DFT results

crystal  space group  case  theory  remark  result
PtHg2  P4/mmm  +3% uniaxial strain along [110]  r2SCAN  -  DOS within ~0.2 eV of E_F 0.321 states/eV per atom; strain energy E_s 1.778 meV per atom; axial stress under uniaxial loading (tensile positive) 0.961 GPa
In2Ga2AlAs5  R3m, No. 160  -  r2SCAN+D3(BJ)-ATM  -  directionally averaged hole effective mass (harmonic mean) 0.106 m_0
MoVS2Te2  P3m1, No. 156  -  r2SCAN+D3(BJ)  -  DOS within ~0.2 eV of E_F 0.156 states/eV per atom; spin polarization near the Fermi level -36.45 %; max. atomic spin moment m_s 0.842 μ_B
ordered In2S2.5Se0.5  C2, No. 5  [100] axis strained uniaxially by -0.5%  PW91  -  calculated bandgap energy 0.37 eV
hexagonal boron nitride  -  +0.75% [11-20]/[1-100] shear strain  optB88-vdW  doubtful  directionally averaged hole effective mass (harmonic mean) 0.980 m_0
TiSSe  R3m  on the lattice of MoSSe  PBE  -  DOS within ~0.2 eV of E_F 0.360 states/eV per atom; Fermi velocity averaged over the Fermi surface 1.984 10⁵ m/s
Ta  Fm-3m  -  LDA  -  DOS within ~0.2 eV of E_F 1.201 states/eV per atom; Fermi velocity averaged over the Fermi surface 5.886 10⁵ m/s
β-plumbous fluoride  -  (001) in-plane biaxial strain of -1.2%  vdW-DF  doubtful  directionally averaged hole effective mass (harmonic mean) 5.715 m_0